DFT results

r2SCAN molecular dynamics gives the recoil ejection of Cu from the surface of initially bare Cu(111), then modified (added F: 4.6 per nm²) (kick along the outward normal to the Cu atom, which has 9 Cu-Cu and 1 Cu-F bonds to the surface and lies 1.45 Å below the highest atom, 0.66 nm² cell at 0 K) (remark: not checked against measurements; may be off, as the trajectory didn't conserve energy well) an est. post-escape outward K.E. of Cu (recoil energy 5.57 eV) of 0.09 eV.